Computed values

## β-CSi, Be_C defect, q = +4, off-site relaxation to a geometry resembling Be_i + neighboring vacancy
HSE06 results
remark: from a small supercell, whose images affect the defect strongly
7th shortest Be···Si contact distance among Si atoms adjacent to Be or to its initial position: 4.03 Å
Be–Si stretching force constant for the 7th nearest Si among the neighbors of Be and of its initial site: 1.1 eV/Å²